Calculated properties

## In6SbAs2P3 (P31m, trigonal), under biaxial strain of +2% in the (0001) plane
PBE results
unit cell dimension a: 7.657 Å
length of lattice vector c: 7.071 Å
theoretical density: 4.873 g cm⁻³
⟨dNN⟩: 2.647 Å
minimum first-shell coordination distance d_min of As: 2.670 Å
distance from arsenic to the furthest atom in its first coordination sphere: 2.702 Å

## ZrSiO4 (Cmmm, orthorhombic)
rigid-ion Morse (force field) results
remark: doubtful: it relaxed to a cell whose proportions differ from the given one's by over 8%
K0: 286 GPa
experiment: ZrSiO4 (zircon, I41/amd): bulk modulus 227.98 GPa (single crystal, 298 K, adiabatic, Hill average from single-crystal elastic constants, ultrasonic pulse)

## TiMo3N4 (P-6m2, hexagonal), uniaxially strained by -0.8% along [11-20]
PBEsol results
length of lattice vector c: 11.25 Å
theoretical density: 8.396 g cm⁻³
⟨dNN⟩: 2.127 Å
minimum first-shell coordination distance d_min of Mo: 2.115 Å
distance from molybdenum to the furthest atom in its first coordination sphere: 2.217 Å
strain averaged over the two transverse directions: 0.182 %

## Ga8Te2Se3S3 (Cm, monoclinic)
PET-OMat-S+D3(BJ) (machine-learned potential) results
remark: without LO-TO splitting
maximum zone-center phonon frequency (no LO-TO splitting): 310 1/cm

## SbO2 (Fm-3m, cubic)
SevenNet-0 (machine-learned potential) results
ΔE relative to C2/c: 388.7 meV per atom

## SnSi2O6 (C222, orthorhombic)
PBE results
remark: doubtful
harmonic average of the effective mass of holes over crystal directions: 1.989 m0

## ScInN2 (P4/mmm, tetragonal), uniaxially strained by +1% along [001]
r²SCAN results
volume: 12.1 Å³ per atom

## ZnHgSeTe (Pmm2)
PBE results
distance from selenium to the furthest atom in its first coordination sphere: 2.726 Å